{"compound": "isolated Pd adatom on Cl-terminated Si(100)-(2×1) (one Cl per dimer atom)", "method": "r2SCAN+rVV10", "remark": "the adatom is metastable, as it's lower once it enters or rearranges the surface", "shortest distance to an Si atom at the most stable adsorption site [Å]": 2.36, "Δz from the clean surface's topmost atom, at the most stable binding site [Å]": -2.51, "net atomic charge from Bader analysis at the most stable site [e]": -0.29, "Hirshfeld spin moment (absolute value) of the adsorbed atom at its global-minimum adsorption site [Bohr magnetons]": 0.00}